Calculated properties

Task: estimate the r2SCAN result for Au3In in Pmmn.
Answer: density of states within about 0.2 eV of the Fermi level 0.291 states/eV per atom

Task: estimate the PBEsol+SOC result for Ru2VZr in P4/mmm.
Answer: density of states within about 0.4 eV of the Fermi level 1.224 states/eV per atom, largest spin moment on one atom 0.684 μB and largest orbital moment on one atom, in size 0.012 μB

Task: estimate the PBEsol result for Mg2Si2As3P in C2.
Answer: longitudinal speed of sound in a polycrystal 5.588 km/s, transverse speed of sound in a polycrystal 2.918 km/s and elastic Debye temperature 343.5 K

Task: estimate the PBEsol result for SrAu2GeSn in Imm2.
Answer: bulk modulus 75 GPa